LAK on r2SCAN geometries gives an O atom (bonded to 1 In, 1 Ga and 1 Zn; 3.44 Å from the defect) at an O vacancy (charge +2; the missing O was bonded to 2 In and 2 Zn; nearest metals Zn at 2.2 Å, In at 2.3 Å, In at 2.4 Å, Zn at 2.5 Å and Zn at 3.4 Å) in amorphous InGaZnO4 (a-InGaZnO4) (remark: such values missed their lab check; a learned potential made the glass) an oxygen-17 quadrupolar coupling C_Q of 5.11 MHz.

HSE06 on r2SCAN geometries gives an O atom (bonded to 3 In and 1 Zn; 3.56 Å from the defect) (the lower in coupling of 2 such) at an O vacancy (charge +2; the missing O was bonded to 3 In; nearest metals In at 2.4 Å, In at 2.6 Å, In at 2.9 Å, In at 2.9 Å and Zn at 3.2 Å) in In-Ga-Zn oxide (amorphous, 10:1:1 metal atomic ratio) (remark: such values missed their lab check; a learned potential made the glass) an oxygen-17 quadrupolar coupling C_Q of -1.71 MHz.

LAK on r2SCAN geometries predicts that an O atom (bonded to 3 Ga; 2.83 Å from the defect) at an O vacancy holding one H (charge -1; as H on metal; the missing O was bonded to 1 Ga and 3 Zn; nearest metals Ga at 1.7 Å, Zn at 2.0 Å, Zn at 2.7 Å, Zn at 3.1 Å and Zn at 3.2 Å) in In-Ga-Zn oxide (amorphous, 1:3:6 metal atomic ratio) (remark: such values missed their lab check; a learned potential made the glass; it may ionize in a larger cell; metals trap two of the electrons, and in HSE06 such forms are almost never as stable as charge +1) has an oxygen-17 quadrupolar coupling C_Q of 4.88 MHz.

HSE06 on r2SCAN geometries predicts that an O atom (bonded to 3 In at 2.04 to 2.10 Å) in In-Zn-O in the amorphous phase (In:Zn at. ratio 5:1) (quenched sample no. 1, free of defects) (remark: such values missed their lab check; a learned potential made the glass) has an oxygen-17 quadrupolar coupling C_Q of 5.31 MHz.

HSE06 on r2SCAN geometries predicts that an O atom (bonded to 3 In and 1 Zn; 3.66 Å from the defect) at interstitial H (charge +1; as a hydroxyl; nearest metals In at 2.6 Å, Ga at 2.6 Å, In at 2.7 Å, Ga at 2.8 Å and In at 2.8 Å) in In-Ga-Zn oxide (amorphous, 2:1:1 metal atomic ratio) (remark: such values missed their lab check; a learned potential made the glass) has an oxygen-17 quadrupolar coupling C_Q of 2.37 MHz.

HSE06 on r2SCAN geometries predicts that an O atom (bonded to 2 Ga and 1 Zn; 3.60 Å from the defect) at interstitial H (charge +1; as a hydroxyl; nearest metals Ga at 2.4 Å, Ga at 2.5 Å, Zn at 2.8 Å, Zn at 2.9 Å and Zn at 3.3 Å) in Ga-Zn-O in the amorphous phase (Ga:Zn at. ratio 2:1) (remark: such values missed their lab check; a learned potential made the glass; includes a lasting rearrangement of the glass) has an oxygen-17 quadrupolar coupling C_Q of 4.17 MHz.

HSE06 on r2SCAN geometries predicts that an O atom (bonded to 3 In and 1 Zn; 3.31 Å from the defect) at an O vacancy holding one H (charge +1; as H on metal; the missing O was bonded to 1 In, 1 Ga and 2 Zn; nearest metals Zn at 1.8 Å, Zn at 2.1 Å, In at 2.5 Å, Ga at 2.9 Å and Zn at 3.4 Å) in In-Ga-Zn oxide (amorphous, 4:2:3 metal atomic ratio) (remark: such values missed their lab check; a learned potential made the glass; the sign means little, as η is near 1) has an oxygen-17 quadrupolar coupling C_Q of -2.10 MHz.

HSE06 on r2SCAN geometries predicts that an O atom (neighbours In at 2.04 Å (which has 5 O), In at 2.08 Å (5 O), In at 2.11 Å (5 O); 2.85 Å from the defect) at an O vacancy holding one H (charge -1; as H on metal; the missing O was bonded to 2 In and 1 Zn; nearest metals In at 1.6 Å, In at 2.1 Å, In at 2.2 Å, Zn at 2.6 Å and Zn at 3.1 Å) in In-Ga-Zn oxide (amorphous, 3:1:1 metal atomic ratio) (remark: such values missed their lab check; a learned potential made the glass; it may ionize in a larger cell; metals trap two of the electrons, and in HSE06 such forms are almost never as stable as charge +1) has an oxygen-17 quadrupolar coupling C_Q of 5.26 MHz and an asymmetry parameter η of the electric field gradient tensor of 0.56.

LAK on r2SCAN geometries predicts that an O atom (bonded to 2 Ga and 1 Zn; 3.55 Å from the defect) at an O vacancy (charge +2; the missing O was bonded to 1 In and 2 Ga; nearest metals Ga at 2.0 Å, In at 2.4 Å, Ga at 2.6 Å, Zn at 2.6 Å and In at 3.2 Å) in amorphous In-Ga-Zn oxide (In:Ga:Zn = 1:2:1) (remark: such values missed their lab check; a learned potential made the glass; includes a lasting rearrangement of the glass) has an oxygen-17 quadrupolar coupling C_Q of 4.90 MHz.

HSE06 on r2SCAN geometries predicts that an O atom (bonded to 3 In and 1 Zn; 3.33 Å from the defect) at interstitial H (charge +1; as a hydroxyl; nearest metals Zn at 2.5 Å, Zn at 2.5 Å, Zn at 2.5 Å, Zn at 2.6 Å and Zn at 2.7 Å) in In-Zn-O in the amorphous phase (In:Zn at. ratio 1:3) (remark: such values missed their lab check; a learned potential made the glass) has an oxygen-17 quadrupolar coupling C_Q of -2.16 MHz.

HSE06 on r2SCAN geometries predicts that an O atom (bonded to 3 Ga; 2.67 Å from the defect) at an O vacancy holding one H (charge -1; as H on metal; the missing O was bonded to 3 Ga; nearest metals Ga at 1.5 Å, Ga at 1.7 Å, Ga at 2.2 Å, Ga at 2.9 Å and Ga at 3.4 Å) in amorphous Ga2O3 (a-Ga2O3) (remark: such values missed their lab check; a learned potential made the glass; metals trap two of the electrons, and in HSE06 such forms are almost never as stable as charge +1; includes a lasting rearrangement of the glass) has an oxygen-17 quadrupolar coupling C_Q of 7.38 MHz.

r2SCAN gives an O atom (bonded to 2 Ga and 1 Zn; 3.54 Å from the defect) at interstitial H (charge +1; as a hydroxyl; nearest metals Ga at 2.5 Å, Zn at 2.6 Å, Zn at 2.6 Å, Zn at 2.7 Å and Zn at 2.7 Å) in In-Ga-Zn oxide (amorphous, 1:3:2 metal atomic ratio) (remark: such values missed their lab check; a learned potential made the glass) an oxygen-17 quadrupolar coupling C_Q of 5.01 MHz and an asymmetry parameter η of the electric field gradient tensor of 0.47.